DFT results

FeAl3 in P42/mnm, (111) surface, no spin by r2SCAN+rVV10 => work function φ 4.29 eV